Computed values

Cu substituting for Mg (site 1 of 2) in ordered Mg0.5Zn0.5O in Pmmm, no. 47 (substituted fraction x = 1/12) was studied in PET-OMat-S (machine-learned potential), where its substitution energy equals 4.8 eV.
The (010) facet of Mo2W in Cmmm, no. 65 (13.2 Å thick) was studied in PBEsol, where its computed bandgap equals 0.0 eV.
Within PBEsol, Ge substituting for In in ordered Sc0.75In0.25N in R-3m, no. 166 (substituted fraction x = 1/4) is found to have a substitution energy of 0.5 eV.
The (001) facet of rutile vanadium dioxide in P42/mnm, no. 136 (7.0 Å thick) was studied in PBEsol+U, where its magnetic moment equals 0.3 μB per atom.
Within PBE, tetragonal tungsten disilicide in I4/mmm, no. 139 is found to have an a of 3.228 Å, a cell length c of 7.869 Å, a volumetric mass density of 9.720 g/cc, a ⟨dNN⟩ of 2.613 Å and a min. internuclear distance of 2.605 Å. When WSi2 (I4/mmm) is measured, a = 3.2, c = 7.81 Å (C11b) and the density is 9.75 g/cm³ (MoSi2 type (C11b), X-ray density).
A neutral missing Tc atom in AlTc2 in I4/mmm, no. 139 (27-atom simulation cell, Al-rich chemical potentials) was studied in PBEsol, where its ΔEf equals 2.6 eV.
The (110) facet of NiPtGeSi in P4mm, no. 99 (4.8 Å thick) was studied in PBE, where its N(E) within ~0.2 eV of EF equals 0.275 states/eV per atom.
The (100) facet of Al4ZnPt in I422, no. 97 (6.1 Å thick) was studied in LDA, where its ⟨dNN⟩ equals 2.506 Å, its film thickness (nucleus to nucleus) equals 4.832 Å and its min. internuclear distance equals 2.493 Å.
Within optB86b-vdW, NiCu in P-6m2 (remark: doubtful: it includes the strain energy of another functional's geometry) is found to have an E_f of 0.0 eV atom⁻¹.
Within PBE, MoRe3Sb2S4 in Pm, no. 6 is found to have a mean interatomic distance between molybdenum and its 3 nearest neighbouring atoms of 2.371 Å and a mean interatomic distance between rhenium and its 3 nearest neighbouring atoms of 2.360 Å.
Sb substituting for Se (next to 1 Mg and 3 Zn) in Zn3Mg3TeSe5 in P31m, no. 157 (6.67% Sb doping) was studied in r²SCAN, where its a equals 7.208 Å, its cell length c equals 6.877 Å, its mean distance between the dopant and its 4 nearest neighbours equals 2.644 Å and its relative variation of the volume per atom equals 1.345 %.
Within PET-MAD-S 1.6+D3(BJ) (machine-learned potential), ordered MoS1.25Te0.75 in Pm, no. 6 is found to have an atomic volume of 21 Å³ per atom.
Sb substituting for Se in MoSSe in P-6m2, no. 187 (biaxial ε∥ = +2% on (0001), doping level 1/8) was studied in r²SCAN+rVV10 (remark: doubtful: it includes the strain energy of another functional's geometry), where its substitution energy equals 2.1 eV.
The (001) facet of germanium-III (H-passivated thin film, t = 7.2 Å) was studied in HSE06, where its CBM depth below vacuum equals 3.5 eV.
Within HSE06, Ge2ScBiSb2Te8 in R3m, no. 160 (remark: doubtful: it includes the strain energy of another functional's geometry) is found to have a mixing enthalpy with respect to R3m GeBiSbTe4 and R3m GeScSbTe4 of 6.460 meV atom⁻¹.
The (001) facet of rock salt titanium nitride (6.3 Å thick) was studied in PBE, where its N(E) within ~0.2 eV of EF equals 0.391 states/eV per atom.